First-principles data

| Formula | Space group | Functional | Shear wave velocity [km s⁻¹] | Debye temp. [K] | measured |
|---|---|---|---|---|---|
| Mn3Sn | P63/mmc | r2SCAN meta-GGA | 2.47 | 318 | - |
| B2 PdIn | - | r2SCAN meta-GGA | 1.81 | 230 | - |
| 3C-carborundum | F-43m | r2SCAN meta-GGA | 7.96 | 1185 | Debye temperature = 1200 K (3C); SiC (phase not stated): transverse speed of sound = 7485 m/s (ceramic) |
| hexagonal magnesium diboride | - | r2SCAN meta-GGA | 6.94 | 1046 | Debye temperature = 1050 K (calorimetric, specific heat) |